Calculated properties

With transition-state theory on rev-vdW-DF2//r2SCAN+rVV10 (no better than guessing on published processes), we obtain for the initial uptake of tricarbonyl(trimethylenemethane)ruthenium after the inhibitor butylphosphonic acid (100 Pa; a full layer wherever it stays) on adsorbate-free Ru(0001) against model SiOCH (methylated a-SiO$_{2}$, 2.8 Si-bound CH$_{3}$ and 1.4 OH per square nanometre) (10 Pa precursor partial pressure) (remark: this method missed its lab check on sticking probabilities; first steps on ideal surfaces, not a film's selectivity; one patch of a glass that a learned potential made; the limits are for a further step that takes 1 s or no time; the slab may have a lower form; this approach missed its lab check on selectivity; uptake on Ru(0001) is rough) a log10 uptake-rate ratio, Ru(0001) over SiOCH, at 150 °C (lower bound) of -54.6, a log10 uptake-rate ratio, Ru(0001) over SiOCH, at 250 °C (lower bound) of -44.3, an upper bound of log_10(r_Ru(0001)/r_SiOCH), r = uptake rate, at 150 °C of -52.2 and an upper bound of log_10(r_Ru(0001)/r_SiOCH), r = uptake rate, at 250 °C of -40.6.